Computed values

| crystal | symmetry | case | theory | remark | result |
|---|---|---|---|---|---|
| (118)-oriented NaIn2PSe2 surface | I-4m2, No. 119 | - | r²SCAN+rVV10 | - | surface energy 0.58 J/m² |
| MnSbSe4 | C2/m, No. 12 | - | optB86b-vdW | the magnetic order is undecided | magnetic moment 0.40 μB per atom |
| ScCu2 | I4/mmm, No. 139 | - | r2SCAN | - | magnetic moment 0.00 μB per atom |
| Pb8Zr5Ti3O24 | Pm, No. 6 | - | HSE06 | - | calculated band gap with spin-orbit coupling 3.35 eV |
| SrCu5P3 | Cmcm, No. 63 | - | r2SCAN | - | volume 15.1 Å³ per atom |
| Co3Ga4 | R-3m, No. 166 | - | r2SCAN | - | bulk modulus 142 GPa |
| AcCdIn2 | Pnma | - | r2SCAN | - | volume 29.5 Å³ per atom |
| Ca2Ga3 | Fdd2 | interstitial Li | r2SCAN | - | binding energy of one added Li atom -0.91 eV; voltage for one added Li atom -0.91 V; volume that one added Li atom takes up 15.2 Å³; change of the cell's net moment with one Li atom added 0.00 μB |